Computed values

Compound; Space group; Functional; Middle principal plasma frequency normalised by the highest; Total solar absorptance of a smooth, flat surface [%]; T_vis (daylight, 10 nm thick film) [%]; −Re(ε)/Im(ε) at a wavelength of 633 nm; Reflectance at 633 nm [%]; Difference in %R between polarizations (λ = 633 nm) [points]
LuIr7; #225; r2SCAN meta-GGA; 1; 24; 13; 0.56; 72; 0
Zr2Co3Ge4; #64; r2SCAN meta-GGA; 0.76; 47; 27; 0.00; 48; 3